First-principles data

crystal & space group & method & remark & ΔE$_{mix}$ vs. C2/m TiNbSe$_{4}$ and C2/m TiTaSe$_{4}$ [meV/atom] \\
\hline
ordered TiTa$_{0.5}$Nb$_{0.5}$Se$_{4}$ & Cm & DFT (r2SCAN) & doubtful: it includes the strain energy of another functional's geometry & -1.044 \\